Calculated properties

Sr2CrNbO6 (C2/m), P = 2 GPa by DFT-HSE06 (remark: not the ground state) => net spin moment 0.3 Bohr magnetons per atom
B19 TiAu by TPSS => net spin moment 0.5 Bohr magnetons per atom
Mn2GeSe4 (I-42m) by PBEsol+SOC => net spin moment 0.0 Bohr magnetons per atom
VRu2Si (Fm-3m), at 2.5 GPa by DFT-HSE06 (remark: not the ground state) => net spin moment 0.3 Bohr magnetons per atom